DFT results

[r2SCAN] SiO2 (P42/mnm), rutile-type structure, in tension along [100], other stresses relaxed: ΔV/V_0 at 1% tensile strain = 0.5 %, ΔV/V_0 at 2.5% tensile strain = 1.2 %, ΔV/V_0 at 5% tensile strain = 2.4 %, ΔV/V_0 at 7.5% tensile strain = 3.8 %, ΔV/V_0 at 10% tensile strain = 5.4 %
[r2SCAN] strontium difluoride (SrF2) (Fm-3m, no. 225), cubic fluorite phase, [100] tensile loading, zero lateral and shear stresses: ΔV/V_0 at 1% tensile strain = 0.5 %, ΔV/V_0 at 2.5% tensile strain = 1.1 %, ΔV/V_0 at 5% tensile strain = 2.3 %, ΔV/V_0 at 7.5% tensile strain = 3.5 %, ΔV/V_0 at 10% tensile strain = 4.8 %, ΔV/V_0 at 12.5% tensile strain = 6.2 %
[r2SCAN] Pd2Al3 (P-3m1), D513 structure, in shear on (11-20) along [0001], other stresses relaxed (remark: the indices depend on the axes' setting, which may be turned 180° about c from the usual one): ΔV/V_0 at shear strain γ = 18.4% = 0.9 %, ΔV/V_0 at shear strain γ = 19.2% = 0.7 %, ΔV/V_0 at shear strain γ = 21% = -1.5 %
[r2SCAN] Ru2Al3 (I4/mmm), Os2Al3-type structure, in shear on (010) along [100], other stresses relaxed: ΔV/V_0 at shear strain γ = 21% = 3.7 %